First-principles data

Compound, Symmetry, Method, Volume [Å³ per atom]
Hf₄Si₅Se, Cmcm, r²SCAN, 17